Simulation summary

When Fe3 Ge1 Sn2 (P6/mmm, no. 191) is calculated with DFT-r2SCAN, the magnitude of C<sub>Q</sub>(Ge) is 118 MHz and the highest pure quadrupole resonance frequency of germanium is 19.7 MHz.

We ran DFT-r2SCAN on As4 Mg1 Pt3 Sr2 (P-4m2, no. 115) and found that its unscreened free-electron (Drude) plasma energy is 3.86 eV, its lowest unscreened intraband plasma energy over electric-field directions is 2.49 eV, its lowest plasmon excitation energy is 15.35 eV, its localised surface plasmon Q factor (−ε<sub>1</sub>/ε<sub>2</sub>) for 633 nm light is 0.24, its opaque-surface solar absorptance α<sub>sol</sub> is 47 % and its visible light transmission (VLT) through a 10 nm film is 49 %.